Q: What does PBEsol ΔSCF on r2SCAN+rVV10 geometries give for a C atom (in C2H5; bonded to 2 H and C, and to Ti of the surface) of the adsorbed product of the step AlEt3 → AlEt2* + Et* on clean TiN(100) (coverage 0.86 per nm²) (remark: not checked against measurements; the product may have lower forms)?
A: The core-level C 1s binding-energy shift (relative to C bonded to 3 H and C in gaseous AlEt3, after adding the adsorbate-free surface's work function) is -4.13 eV.

Task: estimate the ωB97M-V//r2SCAN+rVV10 result for the ligand transfer F* + HBr → Br* + HF, which hands Br to a top Sc atom (originally bonded to 5 F) on fivefold site of ScF3(100) (1.62 nm² cell) (remark: r2SCAN+rVV10 missed its lab check on barriers; a higher saddle may lie on the way; a lower path may exist; the saddle covers only a later part of the step; the saddle covers only part of the step; the saddle may be that of another motion).
Answer: reverse barrier from the adsorbed products 0.04 eV

Q: What does hybrid DFT (HSE06) give for V_Ga near the HfO2/GaN(0001) interface (6.1 Å into the GaN from interface 1, the Ga face, (0001), of GaN against HfO2, at a site bonded to 4 N) (remark: one site in one model; a metastable level; the defect moves or rebonds away from this site; a broken-symmetry spin state; this method missed its lab check; includes rebonding)?
A: The defect level above the GaN VBM for a change of charge from +2 to +1 with atoms frozen in the initial-state geometry is 2.85 eV, the reorganization energy in the final charge state, q = +2 → +1 is 1.61 eV and the configuration-coordinate difference ΔQ between the +2 and +1 charge states is 12.6 amu^½ Å.

Q: What does PBEsol on r2SCAN geometries give for Ge in solid solution in trigonal Ta2C (ditantalum carbide) in P-3m1 (rich limits set by the pure elements or spontaneous vacancies, ignoring other compounds) (remark: not checked against measurements)?
A: The activation energy for interstitial diffusion at equilibrium under Ta-rich conditions, referenced to the most stable site is 5.05 eV and the activation energy for interstitial diffusion at equilibrium under C-rich conditions, referenced to the most stable site is 5.73 eV.

Task: estimate the DFT (r2SCAN) result for the metal atom (of those within 4 Å) whose 1s level changes most at an O vacancy (charge +2) in amorphous Ga-Zn oxide (Ga:Zn = 5:1) (remark: such values missed their lab check; a learned potential made the glass; some sites include a lasting rearrangement of the glass).
Answer: mean absolute ⁷¹Ga quadrupolar coupling constant C_Q over 28 sites where that atom is Ga 26.5 MHz, min abs(C_Q) of ⁷¹Ga for 28 sites with Ga as that atom 10.1 MHz, maximum absolute ⁷¹Ga quadrupolar coupling constant C_Q among 28 sites where that atom is Ga 59.1 MHz, 1σ width of the distribution of ⁷¹Ga quadrupolar coupling magnitudes C_Q over 28 sites where that atom is gallium 12.4 MHz, ⁷¹Ga mean absolute C_Q over 22 sites bonded to 4 O 26.4 MHz and ⁷¹Ga mean absolute C_Q over 5 sites bonded to 5 O 20.8 MHz

Task: estimate the rev-vdW-DF2 result for the band of the torsion of OH bonded to B (mixed with the bend of OH bonded to Hf and Si; one mode per cell) at the reacting site after the step B-O-H* + Hf(NMe2)4 → B-O-Hf(NMe2)3* + HNMe2 (earlier: BCl3 binds at O-H and loses Cl as HCl, then H2O replaces the grafted group's Cl with OH, releasing HCl (twice)) on (101) surface of α-cristobalite SiO2 with 4.9 Q³ silanols/nm² (1.6 nm² cell) (remark: not checked against measurements; the product may have lower forms; less sure, as it couples to atoms that were held).
Answer: infrared intensity per cell for polarization perpendicular to the surface 0.9 km/mol

Q: What does r2SCAN+rVV10 give for an isolated slab with 6 metal-atom layers built from bulk P21/c ZrO2 in the (-111) orientation (bare, doped with 2 Lu for Zr and 1 O vacancy per 44 Å² cell, dopants in the outermost cation layer) (remark: not checked against measurements)?
A: The ECN_av(Lu) is 5.3, the mean Lu bond distance is 2.204 angstrom, the average Bader charge on the lutetium atoms is 2.13 e, the minimum Lu–Lu separation is 3.46 angstrom, the d_min(Lu–V_O) is 2.20 angstrom and the average change in host bond vectors far from the dopant sites is 0.00 angstrom.

Task: estimate the DFT (PBEsol) result for Cu_i at the (11-22) twin boundary in WC-type TaN (one solute atom per 0.84 nm²) (remark: not checked against measurements).
Answer: Rice-Wang embrittlement energy per solute atom, signed negative for embrittlers and positive for cohesion enhancers, solute at its lowest-energy site on either fracture surface 0.20 eV